Ir₂CuKS₄ (R3m)
functional: HSE06
magnetic moment: 0.00 μB/atom